## gaseous SnF4(NHMe2)⁻, doublet, anion of: (dimethylamine)tetrafluorotin
ωB97X-D3(BJ) results
Hirshfeld spin population on the dimethylamine ligand: 0.01